DFT results

Formula & Symmetry & Theory & E_surf [J/m^2] \\
\hline
K2PbSnIBrCl4 (010) & P-1, No. 2 & r2SCAN+rVV10 & 0.23 \\